Computed values

formula & space group & case & theory & remark & energy of formation [eV] \\
\hline
trigonal Bi$_4$P$_2$SeTe$_5$ & P3m1 & neutral V$_\text{Te}$ (site 2 of 5), 36-atom supercell, referenced to the pure elements & PET-OMAD-S (machine-learned potential) & - & 1.02 \\
orthorhombic O$_8$Ti$_3$Zr & C222 & neutral V$_\text{O}$ (site 3 of 3), 36-atom supercell, referenced to the pure elements & r2SCAN & doubtful: it includes the strain energy of another functional's geometry & 5.03 \\
tetragonal Al$_2$BiSb & P$\bar{4}$m2 & neutral V$_\text{Bi}$, 32-atom supercell, referenced to the pure elements & RPBE & doubtful: it includes the strain energy of another functional's geometry & 1.12 \\
monoclinic Cd$_3$Cu$_2$O$_8$Sn$_3$ & C2 & neutral V$_\text{O}$ (next to 1 Cu and 1 Sn), 32-atom supercell, referenced to the pure elements & PBEsol & - & 2.97 \\
full-Heusler Co$_2$FeGe & - & neutral V$_\text{Ge}$, 32-atom supercell, referenced to the pure elements & PET-OMat-S (machine-learned potential) & - & 1.91 \\
tetragonal PtTl$_2$ & I4/mcm & neutral H$_\text{i}$, thallium-rich, 24 atoms/cell & LDA & doubtful: it includes the strain energy of another functional's geometry & -0.02 \\
MgZn2O3 & I-4m2 & neutral Mg-on-Zn antisite, under -2.4% of biaxial strain in the (001) plane, 30-atom cell, from the pure elements & RPBE & doubtful: it includes the strain energy of another functional's geometry & -2.42 \\
rhombohedral CdCl$_8$Zn$_3$ & R$\bar{3}$m & neutral V$_\text{Cl}$ (next to 1 Cd and 2 Zn), 24-atom supercell, referenced to the pure elements & rev-vdW-DF2 & - & 3.25 \\